First-principles data

Crystal  Symmetry  Case  Method  Strain energy per atom [meV per atom]  Mean biaxial stress (tension positive) [GPa]
CoCu2  P-3m1  +3% equibiaxial strain in (0001)  MEAM (force field)  16.44  6.968